Computed values

Within EV93, ordered Cu₂Zn₀.₅Cd₀.₅GeSSe₃ (space group Cm) is found to have a calculated smallest valence-to-conduction band gap at the same k-point of 0.348 eV.

In experiments on Al1 Cu1 Se2 (chalcopyrite, I-42d), the density is 4.7 g/cm³. Within HSE, Al1 Cu1 Se2 (space group P6₃/mmc) is found to have a crystallographic density D_x of 4.697 g/cm3, an avg. NN distance r_NN of 2.340 Å, an a-axis lattice constant of 3.743 Å, a c-axis lattice parameter of 14.48 Å and a mean bond length between the Se site and its 4 nearest neighbours of 2.479 Å.

Within PET-OMAD-S (machine-learned potential), Ga1 Sr1 Zn3 (space group I4mm) (+1.5% biaxial strain in the (110) plane) is found to have a V/N of 19.9 Å³ per atom.

Within HSE, ordered SrSe₀.₂₅Te₀.₇₅ (space group Cmmm) (-2.4% uniaxial strain along [100]) is found to have a calculated smallest valence-to-conduction band gap at the same k-point of 2.440 eV, a directionally averaged hole effective mass (harmonic mean) of 0.387 mₑ, a strain energy of 3.268 meV atom⁻¹ and an axial stress under uniaxial loading (tensile positive) of -1.256 GPa.

ordered Hg₀.₂Mg₀.₈S (space group I-4) was studied in PBEsol+D3, where its calculated smallest valence-to-conduction band gap at the same k-point equals 2.454 eV.

Within r²SCAN+D3(BJ), ZnAl2SnN4 (space group Pm) (Pm order with 62% unlike pairs) is found to have a ΔE relative to the Pm ordered structure (46% unlike pairs) of 0.124 meV atom⁻¹.

ordered Zr₀.₅Ti₀.₅O₂ (space group I4₁md) (at 9 GPa) was studied in LDA+U, where its m_e* equals 0.99 mₑ.

delafossite AgInO2 (space group R-3m) (-2% biaxial strain in the (11-20) plane) was studied in HSE, where its m_e* equals 0.35 mₑ.

ordered Sr₀.₅Ca₀.₅Sn₀.₅Ge₀.₅Se₂ (space group P1) was studied in BLYP (remark: doubtful: it includes the strain energy of another functional's geometry), where its enthalpy of formation equals -1.26 eV per atom.

Au8 In3 Sn1 (space group R3m) was studied in GGA-PBEsol, where its enthalpy of formation equals -0.05 eV per atom.

Bi1 Ca2 O6 Sn1 (space group R3) was studied in MS2 (remark: doubtful: it includes the strain energy of another functional's geometry), where its enthalpy of formation equals -2.20 eV per atom.

Within SCAN, CdSnTe2 (space group P4/mmm) (on the lattice of PbSnTe2) is found to have a density of electronic states g(E) within roughly 0.2 eV on either side of the Fermi level of 0.235 states/eV per atom and a Fermi-surface average of v_F of 5.740 10⁵ m/s.